Calculated properties

ordered Ta₀.₂₅Nb₀.₇₅Se₂ in P3̄m1 / vdW-DF-cx (remark: doubtful: it includes the strain energy of another functional's geometry) / E_mix (ref. TaSe₂ and NbSe₂, both P3̄m1): -0.737 meV atom⁻¹